DFT results

silylated SiO2 (α-cristobalite, (101) face) with 2.4 –OSi(CH₃)₃ and 2.4 residual OH per nm², surface O atom (bonded to 2 Si; 2.7 Å below the surface's top heavy atom; one of 4 alike) by HSE06 ΔSCF on r²SCAN+rVV10 geometries (remark: its lab check passed, but had no case like this; one of several forms of this termination) → O 1s core-electron binding energy (CEBE) relative to vacuum after calibration to a single measured line 536.67 eV, O 1s BE shift from the substrate signal -0.56 eV